Within MACE-MPA-0 (machine-learned potential), orthorhombic Ba2YNi4O8 (Cmmm) is found to have a min. optical phonon freq. at Γ (imag. as negative) of 53.68 cm^-1.
orthorhombic ordered Sn0.5Ge0.5O2 (Cmmm) (+2.4% uniaxial deformation along [010], cell otherwise fixed) was studied in rigid-ion Morse (force field), where its min. optical phonon freq. at Γ (imag. as negative) equals 149.3 cm^-1.
brookite TiO2 (Pbca) (+1.5% (100) biaxial strain) was studied in GFN1-xTB (tight binding), where its min. optical phonon freq. at Γ (imag. as negative) equals 81.08 cm^-1.
TiWAl6 (P4/mmm) (-2.4% biaxial strain in the (001) plane, other dimensions held) was studied in EAM (force field) (remark: doubtful: it relaxed to a cell whose proportions differ from the given one's by over 8%), where its min. optical phonon freq. at Γ (imag. as negative) equals 100.8 cm^-1.
Within PBEsol, Ge5Si3 (P3m1) (-3.6% uniaxial strain along [0001], other dimensions held) is found to have a min. optical phonon freq. at Γ (imag. as negative) of 46.01 cm^-1.
SrHgBr3 (R3c) was studied in PBEsol, where its min. optical phonon freq. at Γ (imag. as negative) equals -103.3 cm^-1.
monoclinic ordered MoSe1.75Te0.25 (Pm) was studied in PBE+D3(BJ), where its min. optical phonon freq. at Γ (imag. as negative) equals 30.36 cm^-1.
zinc-blende AlP (F-43m) (+2.4% (110) biaxial strain) was studied in LDA, where its min. optical phonon freq. at Γ (imag. as negative) equals 414.6 cm^-1.